DFT results

When As7Cl20Sb [P1] is calculated with derived from the Bethe-Salpeter equation (on r²SCAN's bands) and from G0W0 with the Bethe-Salpeter equation (from r²SCAN), the singlet–triplet splitting relative to the singlet energy is 61 %.